Crystal; Symmetry; System; Functional; Elastic stiffness constant C44 [GPa]; ν (Hill average); Longitudinal sound velocity vl (polycrystalline) [km s⁻¹]; Speed of sound (shear waves, polycrystal) [km s⁻¹]; Debye temperature derived from elastic moduli [K]
Hf2ReMn3; R-3m; -; MACE-MPA-0 (machine-learned potential); 46.94; 0.372; 4.536; 2.050; 279.4
Al₂CrNb₃B₂; P3m1, trigonal; fixed Nb₃CrAl₂C₂ cell; PET-OMat-S (machine-learned potential); 139.8; 0.258; 7.188; 4.104; 563.7